Calculated properties

a-InGaZnO$_{4}$ (cooling rate 270 K/ps), O atom (bonded to 1 In, 1 Ga and 2 Zn; 3.09 Å from the defect) at interstitial H (charge -1; as a hydroxyl; nearest metals Ga at 2.3 Å, Ga at 2.3 Å, Zn at 2.4 Å, Zn at 2.5 Å and In at 3.2 Å) by LAK on r²SCAN geometries (remark: such values missed their lab check; a learned potential made the glass; metals trap two of the electrons, and in HSE06 such forms are almost never as stable as charge +1; includes a lasting rearrangement of the glass; the sign means little, as η is near 1) → quadrupole coupling C_Q of ¹⁷O -3.29 MHz